Calculated properties

single adatom of Fe at a step of type A (square microfacet) on Ir(111) | DFT (PBEsol) (remark: the same calculation in r2SCAN+rVV10 missed its lab check on metal adatoms) | E_ads at the step foot (vs. free atom, negative = bound): -6.150 eV
gaseous PtOCl, name: chlorooxoplatinum | binary-encounter-Bethe (BEB) theory on G0W0 levels//ωB97X-D3(BJ) (remark: not checked against measurements; a ground state's spin is unsure; spin-contaminated) | total electron-impact ionization cross section at 12 eV: 0.229 Å² | total electron-impact ionization cross section at 15 eV: 1.40 Å² | total electron-impact ionization cross section at 20 eV: 3.78 Å² | total electron-impact ionization cross section at 30 eV: 7.02 Å² | total electron-impact ionization cross section at 50 eV: 9.78 Å² | total electron-impact ionization cross section at 70 eV: 10.5 Å²
a-InGaZnO4 (cooling rate 3 K/ps), O atom (bonded to 1 In, 2 Ga and 1 Zn; 2.79 Å from the defect) at an O vacancy with one H 4.4 Å away (charge +1; as H on metal; the missing O was bonded to 2 Ga and 1 Zn; the metals nearest to the vacant site are Ga at 1.8 Å, Ga at 2.0 Å, Zn at 2.7 Å, Zn at 2.9 Å and Zn at 3.2 Å) | DFT (r2SCAN) (remark: such values missed their lab check; a learned potential made the glass) | ¹⁷O quadrupole coupling C_Q (eQV_zz/h): 2.24 MHz | asymmetry parameter η of the electric field gradient tensor: 0.52
S-doped rutile TiO2 (1 S replacing O in 16 formula units), stress-free, space group Fmm2, the ideal rutile cell's axes a ≤ b | r2SCAN+rVV10 (remark: this method missed its lab check; the rutile cell can't hold a distortion that may lower it; the cell is polar, so this may be a frozen ferroelectric's response; undoped rutile TiO2 comes out much too soft) | soft-mode frequency along the a axis: 44 cm-1 | soft phonon frequency for polarization along b: 44 cm-1 | soft phonon frequency for polarization along c: 53 cm-1 | soft-mode share of the a-axis lattice permittivity: 0.41 | relative contribution of the soft mode to the lattice dielectric constant along b: 0.41 | ratio of the soft-mode dielectric strength to the ionic permittivity along c: 0.55
RuCl2(CO)* → RuCl(CO)* + Cl* on Al/Ru-terminated RuAl(110) | optB88-vdW//rev-vdW-DF2 (remark: this method puts whole depositions too far uphill) | reaction energy with each species adsorbed separately: -0.16 eV
MgZnO2 (Pmc21) with Ce on 6.25% of the Zn sites (1.3×10²¹ cm⁻³), ordered alloy, periodic array of neutral dopants, at the undoped r2SCAN lattice, no spin-orbit coupling | HSE06 on r2SCAN geometries (remark: this method missed its lab check) | calculated Δ(EC − EV) on doping for the host-like band edges: -0.063 eV
monoclinic HfO2 [P21/c], Tc on Hf's site, charge +1, spin 1, about C1 symmetry, nucleus: O with 1 Tc at 2.06 Å and 3 Hf at 2.17 to 2.28 Å, 2.06 Å from the atom with the most spin | DD-PBE0 on HSE06 geometries | Fermi contact hyperfine coupling a_iso of ¹⁷O: -1.44 MHz | ¹⁷O dipolar hyperfine coupling T (A∥ = a_iso + 2T): -3.19 MHz | ¹⁷O NQCC: -4.16 MHz | local spin population from Voronoi analysis: 0.040 electrons
cubic Y2O3 [Ia-3], Ge on Y's site next to interstitial H, charge 0, on the Y site with 6 O at 2.28 Å | DFT (r2SCAN) (remark: such values missed their lab check) | initial-state O 1s BE shift vs. pristine bulk (one atom, 2.0 Å from defect center): 1.06 eV | initial-state O 1s BE shift vs. pristine bulk (one atom, 2.3 Å from defect center): 0.51 eV | initial-state O 1s BE shift vs. pristine bulk (one atom, 2.4 Å from defect center): 0.56 eV | initial-state O 1s BE shift vs. pristine bulk (one atom, 2.6 Å from defect center): -0.55 eV | initial-state O 1s BE shift vs. pristine bulk (one atom, 2.7 Å from defect center): -0.52 eV | initial-state O 1s BE shift vs. pristine bulk (one atom, 2.9 Å from defect center): 0.86 eV
Br-covered Pd(111) (3.8 Br atoms per nm² on the terrace), etch step *PdBr + *Br → PdBr2(g) (the Pd is an adatom, and takes Br from the terrace), cell area 1.05 nm² | r2SCAN+rVV10 (remark: r2SCAN+rVV10's magnetism here may be an artefact; the saddle may be that of another motion) | QTAIM charge of the reacting Br atom in the transition state: -0.31 e
α-Al2O3, N_O-Mg_Al complex, charge -1, spin 1/2, about C1 symmetry, nucleus: O with 3 Al at 1.82 to 1.92 Å and 1 Mg at 1.97 Å, 2.88 Å from the atom with the most spin | DD-PBE0 on HSE06 geometries | Fermi contact hyperfine coupling a_iso of ¹⁷O: -8.95 MHz | ¹⁷O dipolar hyperfine coupling T (A∥ = a_iso + 2T): -3.33 MHz | ¹⁷O NQCC: 2.40 MHz | local spin population from Voronoi analysis: 0.019 electrons
adsorbate-free Si0.25Ge0.75(001)-2×1, band of the Si-P stretch of PH2 bonded to Si (mixed with the motion of the slab's own bonds; one mode per cell) at the reacting site after the step PH3(g) → PH2* + H* (at the two atoms of one dimer (bare Si and bare Si)), simulation cell of 2.5 nm² | r2SCAN+rVV10 (remark: the product may have lower forms) | mean bond length ⟨r⟩ of the stretching bonds: 2.267 Å | k∥ (Cartesian, interatomic, along the bond): 9.3 eV/Å²
F-43m AlSb with [Si_Al] = 1.1×10²¹ cm⁻³ (6.25% of Al sites), neutral dopant repeated periodically, cell clamped at the dopant-free r2SCAN+rVV10 lattice, SO coupling ignored | TASK on r2SCAN geometries (remark: not checked against measurements) | calculated VBM-referenced mean energy of the in-gap impurity band (IB) for majority spin: 1.79 eV | calculated lowest energy of the dopant-induced majority-spin band in the gap, referenced to the top of the valence band: 1.37 eV | calculated height of the majority-spin in-gap dopant band top above the VB edge: 1.92 eV | electron occupancy of the in-gap impurity band in the majority-spin channel: 91 % | projection of the spin-up (majority) in-gap impurity band onto the Si atom: 20 % | projection of the spin-up (majority) in-gap impurity band onto the atoms adjacent to Si: 48 %
cubic SrTiO3 [Pm-3m], interstitial Cr | DD-RSH-CAM | shortest Cr–O separation, defect charge 0: 1.95 Å
H–I bond scission of HI* to H* + I* over the Si termination of Mo5Si3(110) | rev-vdW-DF2 (remark: not checked against measurements) | reaction energy with each species adsorbed separately: -1.99 eV
HfZrO4 [Pc], C on O's site next to interstitial H, on the O site with 1 Hf + 2 Zr neighbours at a mean 2.11 Å, net spin 0 μB at charge +1 and 1 μB at charge 0 | DFT (r2SCAN) (remark: a lower electronic state was found; one charge is never the lowest (negative U); such energies were too low in their lab check) | vertical photoionization energy for electron emission from charge state 0: 4.34 eV
Hf [P63/mmc], dissolved Y | PBEsol on r2SCAN geometries (remark: the same calculation in r2SCAN missed its lab check on differences between solutes) | activation energy for vacancy-mediated diffusion at equilibrium, referenced to the most stable site: 3.15 eV
first intermediate in the cleavage of the Si–O bond of the SiO2 cluster model Si(OSiH3)F2-OSiH3 by H3PO4 in aqueous solution, 6 further explicit waters, etchant at 1 mol/L, associative path; at this point: adduct | ωB97M-V/SMD//B3LYP-D4 | Si–O(leaving group) Wiberg bond index: 0.64 | IAO-derived charge of the silicon center: 1.94 e | net atomic charge of the leaving O from IAO population analysis: -0.99 e
amorphous In-Ga-Zn oxide (In:Ga:Zn = 2:1:3), O atom (bonded to 1 In, 1 Ga and 2 Zn; 3.05 Å from the defect) at interstitial H (charge -1; as a hydroxyl; nearest metals Zn at 2.3 Å, In at 2.5 Å, Zn at 2.6 Å, In at 2.8 Å and In at 2.8 Å) | HSE06 on r2SCAN geometries (remark: such values missed their lab check; a learned potential made the glass; it may ionize in a larger cell; metals trap two of the electrons, and in HSE06 such forms are almost never as stable as charge +1) | ¹⁷O quadrupole coupling C_Q (eQV_zz/h): -2.54 MHz
CaMgSi2O6 (amorphous), reaction Ca-O + NH3 → Ca-NH2 + H-O of one molecule with one Ca-O bond, one selected 2.31 Å bond with a low TS and a low product, the attacked Ca bonded to 6 O, the leaving O bonded to 1 Si and 2 Ca at 108° and 132° to the bond | transition-state theory on r2SCAN+rVV10 (remark: not checked against measurements; a learned potential made the glass; other bonds change too; the search is unsure in glasses with a metal; the attacked bond doesn't fully break; no tunnelling or back reaction) | log10(r/s⁻¹) for the per-bond rate r at 400 °C and an equilibrium gas pressure of 1 bar: -0.1 | log10(r/s⁻¹) for the per-bond rate r at 900 °C and an equilibrium gas pressure of 1 bar: 2.1
bare Al(111), surface Al atom (bonded to 9 Al, and to O of the adsorbate; level with the adsorbate-free surface's top heavy atom; one of 2 alike) beside reacted H2O2 (split into H2O (on Al) and O (on Al)), coverage 0.91 per nm² | r2SCAN+rVV10 (remark: other products may be lower) | minimum bond distance r_min(Al–Al): 2.76 Å | longest Al–Al bond length: 3.00 Å | d(Al–O_ads): 1.83 Å
3C-SiC, Ca_C, q = +2, Ca relaxed off-site, no electron–phonon scattering, defect density 1e20 cm⁻³ | HSE06 (partly with r2SCAN force constants) + T-matrix and Boltzmann transport (remark: the same calculation in r2SCAN missed its lab check on dopants that give free carriers; the defect's scattering is probably a little low; may not be converged in the phonon mesh; from a small supercell, whose images affect the defect strongly) | phonon thermal conductivity at 300 K with defect-induced force-constant changes but no mass difference: 198 W/mK
the reaction Mo(CH2CHCHCH2)3* → Mo(CH2CHCHCH2)2* + CH2CHCHCH2* on Mo(110) | r2SCAN+rVV10//rev-vdW-DF2 (remark: this method puts whole depositions too far uphill) | reaction energy with each species adsorbed separately: -0.51 eV
amorphous In-Zn-O with In:Zn = 2:1, In atom (bonded to 4 O; to 5 O without the defect; 2.37 Å from the defect) at an O vacancy (charge +2; the missing O was bonded to 4 In and 1 Zn; nearest metals Zn at 2.3 Å, In at 2.4 Å, In at 2.4 Å, In at 2.5 Å and In at 2.8 Å) | HSE06 on r2SCAN geometries (remark: such values missed their lab check, which had only other elements; a learned potential made the glass; includes a lasting rearrangement of the glass; the sign means little, as η is near 1) | C_Q(¹¹⁵In): -290 MHz
zero-bias MIM junction of FE ZrO2(111) (Pca2_1) with Ru(0001) on both sides, 6 cation planes thick, hcp Ru strained to fit the film, abrupt single-domain model, polarization counted from cubic fluorite, with 1/2 O removed for each outermost cation at its top interface, polarized away from the top interface, at the interface that the polarization points away from | r2SCAN+rVV10 (remark: not checked against measurements) | interplanar distance from the film's interfacial cation layer to the nearest electrode plane: 2.59 Å | rumpling of the electrode's first atomic plane: 0.17 Å | net Bader charge on the half of the electrode adjacent to the interface: -2.19 e/nm² | average Bader charge of the film's outermost O atoms: -1.27 e | maximum height of the film's O atoms above its outermost cation plane: 0.55 Å